DFT results

When monoclinic BaO5Sn2 (C2/c) is calculated with DFT-HSE06, the cell volume per atom is 16.5 Å³ per atom.